r2SCAN meta-GGA predicts that a neutral Ni vacancy in MgScNi4 [F-43m] (24-atom cell) has a N(E) within ~0.4 eV of EF of 0.839 states/eV per atom.

DFT (PBEsol) predicts that the (101) surface of Ti6CBi2 [I4/mmm] (film thickness 4.8 Å) has a N(E) within ~0.2 eV of EF of 1.246 states/eV per atom.

vdW-DF3-opt1 predicts that C-site Br (Br_C) in B1 hafnium carbide (substitution level 1/16) has a N(E) within ~0.4 eV of EF of 0.213 states/eV per atom.

DFT (PBEsol) gives a neutral vacant Ni site (Va_Ni) (site 2 of 5) in CrNi14Cu [P4/mmm] (32-atom supercell) a N(E) within ~0.4 eV of EF of 1.481 states/eV per atom, a DOS spin polarization near EF of -31.73 %, a total spin moment per cell of 14.92 μB and a maximum atom-resolved spin moment of 1.032 μB.